Computed values

| Formula | Case | Theory | Remark | BE(Ru 3d5/2) relative to the Fermi edge with single-line experimental calibration [eV] | Binding energy offset of the ruthenium 3d5/2 photoemission peak from the substrate's own peak [eV] | Ru 3d5/2 CLS in the initial-state approximation, relative to the substrate peak [eV] | ΔBE_final(Ru 3d5/2) vs. substrate peak [eV] |
|---|---|---|---|---|---|---|---|
| adsorbate-free Ru(0001) | surface Ru atom (bonded to 9 Ru, and to Si of the adsorbate; level with the adsorbate-free surface's top heavy atom) beside reacted SiMe3Cl (split into C3H9Si (on Ru) and Cl (on Ru)), coverage 0.99 per nm² | r2SCAN ΔSCF on r2SCAN+rVV10 geometries | its lab check passed, but had no case like this; other products may be lower | 279.55 | -0.44 | -0.41 | -0.03 |